Q: What does r2SCAN+rVV10 give for ammonium pentaborate tetrahydrate (NH4B5O6(OH)4·2H2O) (Aea2, orthorhombic)?
A: The hole mass along the a-axis is 14 mₑ, the hole effective mass along [001] is 22 mₑ and the hole mass along the b-axis is 24 mₑ.

Q: What does DFT (r2SCAN) give for ZrW2O8 (Pmn21, orthorhombic)?
A: The hole effective mass along [001] is 2.1 mₑ, the hole mass along the a-axis is 7.1 mₑ and the hole mass along the b-axis is 9.1 mₑ.

Task: estimate the DFT (r2SCAN) result for Li3DyY2S6 (C2/m, monoclinic).
Answer: effective mass of holes along c* 0.45 mₑ, hole mass along the a-axis 2.2 mₑ and hole mass along the b-axis 2.3 mₑ

Q: What does r2SCAN+rVV10 give for Li2Tl2USe4 (C2/m)?
A: The hole mass along the b-axis is 1.0 mₑ and the hole mass 16° off the a-axis is 32 mₑ.

Task: estimate the DFT (r2SCAN) result for Ba2AuF6 (Cmce).
Answer: hole mass along the b-axis 2.8 mₑ and hole effective mass along [001] 11 mₑ

Task: estimate the DFT (r2SCAN) result for RbScSn2F8 (P-1, triclinic).
Answer: hole effective mass at 3° from the c axis 0.67 mₑ, hole mass 15° off the a-axis 2.4 mₑ and hole effective mass mh* at 14° from the b* axis 4.4 mₑ

Task: estimate the r2SCAN+rVV10 result for PbBrCl (Pnma).
Answer: hole mass along the a-axis 1.2 mₑ, hole mass along the b-axis 1.5 mₑ and hole effective mass along [001] 3.6 mₑ

Q: What does r2SCAN+U+rVV10 give for BaFeCl4 (I4122, tetragonal)?
A: The hole effective mass along [001] is 13 mₑ.

Q: What does r2SCAN+rVV10 give for LaYNBr3 (C2/m, monoclinic)?
A: The hole mass along the b-axis is 0.80 mₑ.

Task: estimate the r2SCAN+rVV10 result for InBr2F (C2/m, monoclinic).
Answer: hole effective mass at 4° from [101] 1.2 mₑ, hole mass along the b-axis 5.1 mₑ and hole effective mass at 5° from [10−1] 8.5 mₑ

Task: estimate the r2SCAN+rVV10 result for KHgAuSe2 (P2/c, monoclinic).
Answer: hole effective mass along a* 0.55 mₑ, hole mass along the b-axis 0.67 mₑ and hole effective mass along [001] 1.1 mₑ

Q: What does r2SCAN+U give for NiTiF6 (R-3, rhombohedral)?
A: The valence-band hole effective mass within the ab plane is 18 mₑ and the hole effective mass along [001] is 10 mₑ.

Task: estimate the r2SCAN+U result for CaFeSi2O6 hedenbergite.
Answer: hole effective mass along [001] 5.4 mₑ

Q: What does r2SCAN+rVV10 give for MnAl2Te4 (I-4, tetragonal)?
A: The valence-band hole effective mass within the ab plane is 1.7 mₑ and the hole effective mass along [001] is 1.3 mₑ.

Task: estimate the DFT (r2SCAN) result for Bi3GaO6 (P21/c, monoclinic).
Answer: hole mass along the b-axis 2.0 mₑ, hole mass 15° off the a-axis 3.2 mₑ and mh at 15° to the (001) plane normal 5.2 mₑ

Q: What does DFT (r2SCAN) give for Na2Ca4ZrNbSi4O17F (P21)?
A: The hole mass along the a-axis is 8.1 mₑ and the hole mass along the b-axis is 8.6 mₑ.

Q: What does r2SCAN+U give for Ra2NiF6 (I4/mmm)?
A: The valence-band hole effective mass within the ab plane is 12 mₑ.

Task: estimate the r2SCAN+U result for CsMnTiOF5 (Imma, orthorhombic).
Answer: hole mass along the b-axis 7.3 mₑ and hole mass along the a-axis 20 mₑ

Task: estimate the r2SCAN+rVV10 result for C10H6F2N4 (P-1, triclinic).
Answer: hole mass 6° off the a-axis 5.4 mₑ, hole effective mass at 7° from the b axis 14 mₑ and effective mass of holes along c* 28 mₑ

Task: estimate the r2SCAN+rVV10 result for 1T-TiS2.
Answer: valence-band hole effective mass within the ab plane 0.18 mₑ and hole effective mass along [001] 1.9 mₑ

Task: estimate the r2SCAN+rVV10 result for RbBaUSe4 (I4mm).
Answer: valence-band hole effective mass within the ab plane 0.99 mₑ and hole effective mass along [001] 0.50 mₑ

Q: What does r2SCAN+rVV10 give for FrLiPbS2 (C2/m, monoclinic)?
A: The hole mass 2° off the a-axis is 1.1 mₑ, the hole mass along the b-axis is 2.7 mₑ and the mh at 2° to the (001) plane normal is 25 mₑ.

Q: What does r2SCAN+rVV10 give for CsTlBeBr4 (P21/m, monoclinic)?
A: The hole mass 4° off the a-axis is 0.55 mₑ, the mh at 4° to the (001) plane normal is 4.5 mₑ and the hole mass along the b-axis is 6.1 mₑ.

Task: estimate the r2SCAN+rVV10 result for Tl2BiPuSe4 (P2/m).
Answer: hole effective mass at 12° from [10−1] 14 mₑ and hole mass along the b-axis 46 mₑ